First-principles data

Al<sub>2</sub>BIn<sub>3</sub>N<sub>6</sub> (space group #157) by TPSS (remark: doubtful: the cell and its end members may not have kept one structure) => energy relative to the composition-weighted average of InAlN<sub>2</sub> and InBN<sub>2</sub> in their P3m1 forms -3.642 meV atom⁻¹